AlH3(N(CH3)3) adsorbed on Al/Ni-terminated NiAl(110) precovered with 1.2 iPr-dad per nm² (1.64 nm² cell, iPr-dad: 1,4-diisopropyl-1,4-diazabutadiene) was studied in rev-vdW-DF2, where its shortest adsorbate-to-substrate Al–Ni bond distance equals 2.41 Å, its shortest bond between an Al atom of the adsorbate and an Al atom of the surface equals 2.88 Å, its shortest adsorbate-to-substrate H–Ni bond distance equals 1.56 Å, its d_Al–N of the adsorbed species equals 2.12 Å, its d_C–N of the adsorbed species equals 1.49 Å and its max. Al-H bond length (adsorbate) equals 1.85 Å.